MeSO3H adsorbed on Si(100)-(2×1), with one Cl on each dimer atom, molecular adsorption, coverage 0.85 nm⁻²
functional: r2SCAN+rVV10
E_def(surface): 0.00 eV
E(adsorbate in adsorbed geometry) − E(relaxed free adsorbate): 0.01 eV
interaction energy of the deformed adsorbate and surface: -0.33 eV
nonlocal correlation contribution to the adsorption energy (dispersion): -0.17 eV

bis(bis(trimethylsilyl)amido)tin adsorbed on bare Cu(111), molecular adsorption, coverage 0.67 nm⁻²
functional: r2SCAN+rVV10
E_def(surface): 0.02 eV
E(adsorbate in adsorbed geometry) − E(relaxed free adsorbate): 0.57 eV
interaction energy of the deformed adsorbate and surface: -2.98 eV
nonlocal correlation contribution to the adsorption energy (dispersion): -1.38 eV

H2Se adsorbed on bare Mo(110), coverage 0.89 per nm², intact
functional: r2SCAN+rVV10
remark: at best metastable, as a reacted form is lower in r2SCAN+rVV10
E_def(surface): 0.09 eV
E(adsorbate in adsorbed geometry) − E(relaxed free adsorbate): 0.03 eV
interaction energy of the deformed adsorbate and surface: -1.32 eV
nonlocal correlation contribution to the adsorption energy (dispersion): -0.26 eV
zero-point vibrational energy difference upon adsorption: 0.05 eV
highest-frequency harmonic mode of the adsorbate: 2139 cm^-1

CH₄ on the bare (010) surface of orthorhombic NiSi (Pnma, b the shortest lattice parameter), molecular adsorption, coverage 0.89 nm⁻²
functional: r2SCAN+rVV10
remark: the thin slab distorts; the surface is metastable, as it has a lower form
E_def(surface): 0.00 eV
E(adsorbate in adsorbed geometry) − E(relaxed free adsorbate): 0.00 eV
interaction energy of the deformed adsorbate and surface: -0.19 eV
nonlocal correlation contribution to the adsorption energy (dispersion): -0.12 eV
zero-point vibrational energy difference upon adsorption: 0.01 eV
highest-frequency harmonic mode of the adsorbate: 3148 cm^-1

RuCpEt(CO)2 adsorbed on hydroxylated monoclinic HfO2(-111), with 2.3 terminal OH and 2.3 bridging OH per nm², molecular adsorption, coverage 0.76 nm⁻²
functional: r2SCAN+rVV10
E_def(surface): 0.17 eV
E(adsorbate in adsorbed geometry) − E(relaxed free adsorbate): 0.08 eV
interaction energy of the deformed adsorbate and surface: -1.50 eV
nonlocal correlation contribution to the adsorption energy (dispersion): -0.65 eV

SiI₄ adsorbed on silanol-terminated α-quartz SiO₂(0001), 9.7 geminal Si–OH nm⁻², molecular adsorption, coverage 0.70 nm⁻²
functional: r2SCAN+rVV10
E_def(surface): 0.01 eV
E(adsorbate in adsorbed geometry) − E(relaxed free adsorbate): 0.01 eV
interaction energy of the deformed adsorbate and surface: -0.58 eV
nonlocal correlation contribution to the adsorption energy (dispersion): -0.40 eV
zero-point vibrational energy difference upon adsorption: 0.01 eV
highest-frequency harmonic mode of the adsorbate: 400 cm^-1

CrO₂Cl₂ on the hydroxylated (0001) face of alpha-phase Al₂O₃ bearing 15.3 bridging OH nm⁻², molecular adsorption, coverage 0.73 nm⁻²
functional: r2SCAN+rVV10
remark: the gap nearly closes, so it's sensitive to the cell and method
E_def(surface): 0.02 eV
E(adsorbate in adsorbed geometry) − E(relaxed free adsorbate): 0.04 eV
interaction energy of the deformed adsorbate and surface: -0.61 eV
nonlocal correlation contribution to the adsorption energy (dispersion): -0.28 eV
zero-point vibrational energy difference upon adsorption: 0.01 eV
highest-frequency harmonic mode of the adsorbate: 1077 cm^-1

AlN(0001) with NH₂ on three of every four top Al atoms and NH₃ on the fourth, with adsorbed HfCl₄, molecular adsorption, coverage 1.00 nm⁻²
functional: r2SCAN+rVV10
remark: the slab has an unscreened polarization field
E_def(surface): 2.72 eV
E(adsorbate in adsorbed geometry) − E(relaxed free adsorbate): 3.71 eV
interaction energy of the deformed adsorbate and surface: -8.14 eV
nonlocal correlation contribution to the adsorption energy (dispersion): -0.59 eV
zero-point vibrational energy difference upon adsorption: 0.03 eV
highest-frequency harmonic mode of the adsorbate: 299 cm^-1

GaEt3 adsorbed on TiN(111), with a full layer of O in the places of the next N, and H on one O in three, molecular adsorption, coverage 1.08 nm⁻²
functional: r2SCAN+rVV10
remark: an idealized termination
E_def(surface): 0.15 eV
E(adsorbate in adsorbed geometry) − E(relaxed free adsorbate): 0.56 eV
interaction energy of the deformed adsorbate and surface: -1.90 eV
nonlocal correlation contribution to the adsorption energy (dispersion): -0.62 eV

TiBr₄ adsorbed on the Ru(0001)(2×2)-O surface with O in hcp hollows at 1/4 ML, molecular adsorption, coverage 0.99 nm⁻²
functional: r2SCAN+rVV10
remark: partly dissociated, with a bond stretched by over 18%; at best metastable, as a reacted form is lower in r2SCAN+rVV10; a bond of the surface opens
E_def(surface): 1.16 eV
E(adsorbate in adsorbed geometry) − E(relaxed free adsorbate): 3.03 eV
interaction energy of the deformed adsorbate and surface: -7.61 eV
nonlocal correlation contribution to the adsorption energy (dispersion): -0.96 eV
zero-point vibrational energy difference upon adsorption: 0.01 eV
highest-frequency harmonic mode of the adsorbate: 590 cm^-1

adsorbed CH₄ on a hydroxylated rutile SnO₂(110) slab with 4.7 terminal OH and 4.7 bridging OH per square nanometre, molecular adsorption, coverage 0.78 nm⁻²
functional: r2SCAN+rVV10
E_def(surface): 0.00 eV
E(adsorbate in adsorbed geometry) − E(relaxed free adsorbate): 0.00 eV
interaction energy of the deformed adsorbate and surface: -0.17 eV
nonlocal correlation contribution to the adsorption energy (dispersion): -0.11 eV
zero-point vibrational energy difference upon adsorption: 0.03 eV
highest-frequency harmonic mode of the adsorbate: 3144 cm^-1

Ti(NMe2)4 adsorbed on bare amorphous InGaZnO4, coverage 0.86 per nm², intact
functional: r2SCAN+rVV10
remark: one small patch, and a learned potential made the glass; at best metastable, as a reacted form is lower in r2SCAN+rVV10
E_def(surface): 1.30 eV
E(adsorbate in adsorbed geometry) − E(relaxed free adsorbate): 2.10 eV
interaction energy of the deformed adsorbate and surface: -6.88 eV
nonlocal correlation contribution to the adsorption energy (dispersion): -0.94 eV

GaN(0001) with NH₂ on three of every four top Ga atoms and NH₃ on the fourth, with adsorbed MoO₂Cl₂, molecular adsorption, coverage 0.95 nm⁻²
functional: r2SCAN+rVV10
remark: the slab has an unscreened polarization field
E_def(surface): 0.73 eV
E(adsorbate in adsorbed geometry) − E(relaxed free adsorbate): 0.97 eV
interaction energy of the deformed adsorbate and surface: -2.38 eV
nonlocal correlation contribution to the adsorption energy (dispersion): -0.37 eV
zero-point vibrational energy difference upon adsorption: 0.02 eV
highest-frequency harmonic mode of the adsorbate: 998 cm^-1

trifluoroacetylacetone (enol) adsorbed on Ir(111), with a quarter layer of O in fcc hollows (2×2), molecular adsorption, coverage 0.98 nm⁻²
functional: r2SCAN+rVV10
remark: a bond of the surface opens
E_def(surface): 2.30 eV
E(adsorbate in adsorbed geometry) − E(relaxed free adsorbate): 4.11 eV
interaction energy of the deformed adsorbate and surface: -8.44 eV
nonlocal correlation contribution to the adsorption energy (dispersion): -0.80 eV

SiH(NMe2)3 adsorbed on bare RuAl(110), molecular adsorption, coverage 1.00 nm⁻²
functional: r2SCAN+rVV10
remark: at best metastable, as a reacted form is lower in r2SCAN+rVV10
E_def(surface): 0.23 eV
E(adsorbate in adsorbed geometry) − E(relaxed free adsorbate): 0.84 eV
interaction energy of the deformed adsorbate and surface: -2.68 eV
nonlocal correlation contribution to the adsorption energy (dispersion): -0.82 eV

adsorbed NH₃ on β-Si₃N₄(0001) with surface densities of 6.0 nm⁻² OH and 6.0 nm⁻² NH, molecular adsorption, coverage 0.67 nm⁻²
functional: r2SCAN+rVV10
remark: the surface is metastable, as it has a lower form
E_def(surface): 0.26 eV
E(adsorbate in adsorbed geometry) − E(relaxed free adsorbate): 0.00 eV
interaction energy of the deformed adsorbate and surface: -0.93 eV
nonlocal correlation contribution to the adsorption energy (dispersion): -0.10 eV
zero-point vibrational energy difference upon adsorption: 0.10 eV
highest-frequency harmonic mode of the adsorbate: 3578 cm^-1